{"formula": "Al[CH₃CH(CH₂)CH₃]2Cl adsorbate on the Al-terminated Al₃Ti(110) slab", "xc": "rev-vdW-DF2", "remark": "some starts fell apart, so it may be short-lived", "zero-point energy change on adsorption [eV]": -0.01, "net Bader charge on the adsorbate [e]": -1.02, "work function change on adsorption (one adsorbate per 1.87 nm²) [eV]": -0.08, "highest harmonic wavenumber of the adsorbate [cm-1]": 3000}
{"formula": "Nb(CH₃)₃Cl₂ on the Si-terminated (101̄2) surface of NbSi₂", "xc": "rev-vdW-DF2", "zero-point energy change on adsorption [eV]": 0.1, "net Bader charge on the adsorbate [e]": -1.12, "work function change on adsorption (one adsorbate per 1.53 nm²) [eV]": -0.12, "highest harmonic wavenumber of the adsorbate [cm-1]": 3030}